{"formula": "In₂Ga", "sg": "I4/mcm", "xc": "r²SCAN", "mean Bader basin volume (In) [Å³]": 25.5, "mean Bader basin volume (Ga) [Å³]": 20.4}
{"formula": "Sc₂Au₃Al₅", "sg": "Cmc2₁", "xc": "r²SCAN", "mean Bader basin volume (Sc) [Å³]": 11.8, "mean Bader basin volume (Au) [Å³]": 34.9, "mean Bader basin volume (Al) [Å³]": 9.8}